- monoclinic ZrO2 [P2_1/c, monoclinic], Ir_Zr defect, charge +2, spin 3/2, about C1 symmetry, nucleus: Zr with 7 O at 2.04 to 2.25 Å, 3.23 Å from the atom with the most spin: DD-PBE0 on HSE06 geometries (remark: hardly checked against measurements for such a metal; the isotropic part is numerically unsure by about 3 MHz; the isotropic part lacks core polarization) isotropic ⁹¹Zr hyperfine coupling a -5.84 MHz
- HfZrO4 [Pc], Sb on Hf's site, polar orthorhombic phase, Hf and Zr in alternate (001) planes, charge 0, spin 1/2, about C1 symmetry, nucleus: Zr with 7 O at 2.05 to 2.31 Å, 3.6 Å from the atom with the most spin: HSE (remark: this charge is never the stable one; the isotropic part is numerically unsure by about 3 MHz; the isotropic part lacks core polarization) isotropic ⁹¹Zr hyperfine coupling a 3.46 MHz